Q: What does r2SCAN meta-GGA give for CaAu4Zn2Ga (R-3m)?
A: The calculated band gap is 0.00 eV.

Q: What does r2SCAN meta-GGA give for Li4EuN2 (I41/amd, #141)?
A: The calculated band gap is 0.00 eV.